HfIr3 on AlN(0001) | r²SCAN | interface energy per unit area: 2.23 J m⁻²